| Crystal | Space group | Case | Theory | Remark | Result |
|---|---|---|---|---|---|
| α-quartz SiO2 | - | B substitutional on Si adjacent to an interstitial H atom, charge 0, C1 symmetry, local vibrational mode: the 3rd highest of 7 | PBEsol at r²SCAN's lattice | its lab check passed, but had no case like this | ν_harm 1309 cm^-1 |
| first intermediate in the aqueous cleavage of the Si-O bond of Si(OH)2-O in the ring Si(OH)2O(SiH2O)4 (a cluster model of SiO2) by HF with H3O⁺ | - | 3 further explicit waters, etchant at 1 mol/L, its parts already together, associative path; at this point: adduct | ωB97M-V/SMD//B3LYP-D4 | - | Wiberg bond index (WBI) for the Si-O bond to the departing group 0.52; IAO-derived charge of the silicon center 1.91 e; charge of the departing O atom in the intrinsic atomic orbital basis -0.99 e; Si-F WBO (newly formed bond) 0.49 |
| slab model of the tetragonal HfO2 (101) surface (P42/nmc, free-standing, 6 cation layers) | - | bare slab with 2 La replacing surface-layer Hf and 1 oxygen vacancy per 45 Å² in-plane cell, indices in the 3.6 × 3.6 × 5.2 Å basis | LDA on r²SCAN+rVV10 geometries | not checked against measurements; the doped film is only metastable | solution energy (hexagonal La2O3 consumed, monoclinic HfO2 formed) -1.198 eV per La; change in E_vac(dopant side) − E_vac(far side) due to doping -0.54 eV |
| gas-phase silylation reaction MoF6 + Si2H6 → Mo(SiH3)F5 + SiH3F | - | - | PBE0-D3(BJ)//ωB97X-D3(BJ) | not checked against measurements | enthalpy of activation at 298 K (singlet pathway, from separated reactants) 160.0 kJ/mol |
| the gas-phase protolysis Ir(EtCp)(chd) + CH3OH → Ir(CH3O)(chd) + EtCpH | - | EtCpH: 1-ethylcyclopentadiene, chd: 1,3-cyclohexadiene | PBE0-D3(BJ)//ωB97X-D3(BJ) | the same calculation in ωB97M-V missed its lab check on transition metals' reaction enthalpies | ΔHr(T = 298 K) 174.8 kJ/mol |
| the reaction NH* + O* → OH* + N* on N/Ti-terminated TiN(100) | - | - | RPBE//rev-vdW-DF2 | - | Ea relative to separately adsorbed reactants 1.67 eV |
| Al2Ti | Cmmm | Al self-interstitial, cell chosen so that a < b | RPBE + transition-state theory with r²SCAN vibrations | the same calculation in r2SCAN missed its lab check on diffusion in compounds; the barrier is too low for transition-state theory | log10 of the defect diffusion coefficient along the a axis in cm²/s at 300 °C -2.4 |
| gaseous VCl4 | - | name: vanadium tetrachloride | binary-encounter-Bethe (BEB) theory on Hartree-Fock orbitals with an ωB97M-V threshold | not checked against measurements; its ionization threshold is unsure; Hartree-Fock's electronic state may differ from DFT's | electron-impact ionization rate constant (Maxwellian EEDF, Te = 2 eV) 4e-16 m³/s; electron-impact ionization rate constant (Maxwellian EEDF, Te = 3 eV) 3.2e-15 m³/s; electron-impact ionization rate constant (Maxwellian EEDF, Te = 5 eV) 2.1e-14 m³/s; electron-impact ionization rate constant (Maxwellian EEDF, Te = 10 eV) 1.1e-13 m³/s |
| gaseous PtOCl | - | name: chlorooxoplatinum | binary-encounter-Bethe (BEB) theory on Hartree-Fock orbitals with an ωB97M-V threshold | not checked against measurements; its ionization threshold is unsure; Hartree-Fock's electronic state may differ from DFT's; a ground state's spin is unsure; spin-contaminated | total electron-impact ionization cross section Q_ion(100 eV) 9.16 Å²; total electron-impact ionization cross section Q_ion(200 eV) 7.59 Å²; total electron-impact ionization cross section Q_ion(500 eV) 4.63 Å²; total electron-impact ionization cross section Q_ion(1000 eV) 2.85 Å² |
| dissociation of adsorbed CH3CHCH into CH2CHCH* and H* on Al-terminated RuAl(100) | - | - | rev-vdW-DF2 | this method missed its lab check | activation energy from the adsorbed reactant 1.35 eV |
| SiMe4 adsorbed on bare anatase TiO2(101) | - | coverage 0.86 per nm², intact | r²SCAN+rVV10 | - | Bader charge on the adsorbate (net, positive for electron loss) 0.03 e; E_vac(after adsorption) − E_vac(before adsorption) -0.37 eV |
| InGaZnO4 | P2/m | interstitial N atom, ordered cation arrangement, net magnetization 2 μB (q = +1), 1 μB (q = 0), local-minimum rather than ground-state structure for q = +1 | r2SCAN meta-GGA | one charge is never the lowest (negative U) | mass-weighted displacement ΔQ between charge states +1 and 0 3.00 amu^½ Å; largest atomic displacement between the +1 and 0 charge states 0.16 Å |
| bare NiSi(010), in the setting Pnma, whose b is the shortest axis | - | C atom (bonded to H and 2 C) of intact adsorbed benzene, coverage 0.89 per nm² | r²SCAN on r²SCAN+rVV10 geometries | the thin slab distorts; the surface is metastable, as it has a lower form | ground-state partial charge on C from Bader analysis -0.02 e; net Bader charge of the core-ionized carbon atom, core-hole charge included -1.23 e; extra electrons in the adsorbate's Bader volumes with the core hole relative to the ground state (overestimate of charge transfer) 0.95 |
| TiSi2 | Fddd | free-standing 1.7 nm thick (001) film, with a the shortest axis and c the longest, 8 atomic layers, with 5.1 H atoms/nm² adsorbed in an ordered layer on the top face, 300 K, current along [1-10] | RPBE on rescaled r²SCAN geometries | not checked against measurements | ballistic conductance per unit width at E − EF = -0.2 eV 9.81 G₀/nm; ballistic conductance per unit width at E − EF = -0.1 eV 9.01 G₀/nm; ballistic conductance per unit width at E − EF = +0.1 eV 10.6 G₀/nm; ballistic conductance per unit width at E − EF = +0.2 eV 11.0 G₀/nm |
| otherwise H-covered 4H-SiC(0001) | - | reaction CH3* → CH3(g) (desorption of a radical) at a surface Si atom, a neighbouring Si bears H, 0.98 nm² cell | RPBE//r²SCAN+rVV10 | not checked against measurements | desorption energy 3.28 eV |
| alpha-Al2O3 | R-3c | Fe on Al's site, net spin 3 μB at charge +2 and 2 μB at charge +1 | HSE06 + one-dimensional multiphonon theory | such values missed their lab check badly, and real capture can be far faster | σp(T = 300 K) for direct multiphonon capture of a hole at a defect of charge +1 1e-19 cm²; σp(T = 150 K) for direct multiphonon capture of a hole at a defect of charge +1 1.4e-20 cm²; σp(T = 450 K) for direct multiphonon capture of a hole at a defect of charge +1 2.4e-19 cm²; hole capture coefficient Cp at 300 K by direct multiphonon capture, initial charge state +1 8e-13 cm³/s; activation energy of the hole capture cross section near 300 K for charge state +1 0.06 eV |
| amorphous indium gallium zinc oxide with an atomic ratio of In:Ga:Zn = 1:3:6 | - | O atom (bonded to 2 Ga and 1 Zn at 1.84 to 2.02 Å), quenched, defect-free, sample ID 3 | LAK on r²SCAN geometries | such values missed their lab check; a learned potential made the glass | ¹⁷O C_Q 5.01 MHz |
| dissociation of rearranged SeO2F⁺ into SeOF⁺ and O in the gas phase | - | - | ωB97M-V//ωB97X-D3(BJ) | not checked against measurements | energy of dissociation at 0 K 1.59 eV |
| bare, unpassivated (-111) surface of the monoclinic polymorph of HfO2 | - | S atom (bonded to 2 H, and to Hf of the surface; donating an H bond to O) of intact adsorbed H2S, θ = 0.76 nm⁻² | PBEsol ΔSCF on r²SCAN+rVV10 geometries | not checked against measurements; at best metastable, as a reacted form is lower | S 2p3/2 binding energy shift relative to S bonded to 2 H in gas-phase H2S -1.42 eV |
| the aqueous cleavage of the Ge-O bond of Ge(OH)3-OSiH3 (a cluster model of SiGe's oxide) by HCl | - | 3 further explicit waters, etchant at 1 mol/L, its parts already together, associative path | ωB97M-V/C-PCM//B3LYP-D4 | this method missed its lab check | Gibbs free energy of the product complex relative to the separated reactants at 25 °C 12.6 kJ/mol |
| bond cleavage in isolated P(CF3)2⁻ giving P(CF3) + CF3⁻ | - | - | ωB97M-V//ωB97X-D3(BJ) | not checked against measurements | energy of dissociation at 0 K 3.88 eV |
| zinc-blende GaAs | - | Sr substitutional on Ga, defect charge -1, Sr in a relaxed off-site position, scattering by free carriers excluded, 1e20 defects per cm³ | r²SCAN + T-matrix and Boltzmann transport | this method missed its lab check on dopants that give free carriers; the defect's scattering is probably a little low; rough, as an atom is too loosely held to be harmonic | mean phonon scattering rate at 0.5 THz due solely to defect-induced IFC changes 0.38 ns⁻¹; mean phonon scattering rate at 1 THz due solely to defect-induced IFC changes 130 ns⁻¹; mean phonon scattering rate at 1.5 THz due solely to defect-induced IFC changes 100 ns⁻¹; mean phonon scattering rate at 2 THz due solely to defect-induced IFC changes 95 ns⁻¹; mean phonon scattering rate at 3 THz due solely to defect-induced IFC changes 62 ns⁻¹; mean phonon scattering rate at 4 THz due solely to defect-induced IFC changes 28 ns⁻¹ |
| missing oxygen atom in amorphous In-Ga-Zn oxide with In, Ga and Zn in the atomic ratio 1:2:1 | - | 171-atom model no. 6 | HSE06 hybrid DFT | a learned potential made the glass; not checked against measurements | minimax barrier for long-range diffusion starting at the lowest-energy site, charge state +2 1.43 eV |
| substitutional vanadium on an titanium site in a-Ti42C17N41 | - | averaged over sites | PBEsol on r²SCAN geometries | not checked against measurements; a learned potential made the glass; sites were chosen for an easy hop of the host's atom | Eb(solute–V_Ti), neighbouring pair, positive for attraction 0.08 eV; migration barrier into a neighboring Ti vacancy 1.80 eV; vacancy-assisted diffusion activation energy measured from the Ti self-diffusion value (difference of migration barriers, less the binding to the vacancy) 0.35 eV |